DFT-PBE predicts that V_{Ta}⁰ in NaLiTaNbO₆ [R3, No. 146] (simulation box of 40 atoms) has a total spin magnetic moment of the cell of 5 μ_B and a largest atomic spin magnetic moment of 0.815 μ_B. DFT (LDA) gives a sheet of Y2C2IBr [Cm] (1 layer) (remark: doubtful) an energy of cleavage of 0.18 J m-2.